GdCu2I5 (C2/c) / r2SCAN+rVV10 / ρ: 5.67 g/cm³ / energy above the convex hull of competing phases: 18 meV atom⁻¹ / E$_{coh}$: 3.35 eV/atom
tetragonal CoLa$_{3}$Sb$_{4}$Te$_{2}$ (P4/nmm, no. 129) / r2SCAN / ρ: 7.01 g/cm³ / energy above the convex hull of competing phases: 38 meV atom⁻¹ / E$_{coh}$: 4.30 eV/atom / density of states at the Fermi level: 0.25 per eV per atom